Crystal  Space group  System  Functional  Mean distance to the nearest neighbour [Å]  Distance between the film's outermost nuclei [Å]  Shortest distance between two atoms [Å]
rhombohedral AuSr₂N  No. 166  (112̄0)-oriented surface, slab thickness = 7.6 Å  r2SCAN  2.602  6.070  2.387
μ-Co₇Ta₆  -  (101̄1)-oriented surface, slab thickness = 4.1 Å  r2SCAN  2.391  3.369  2.311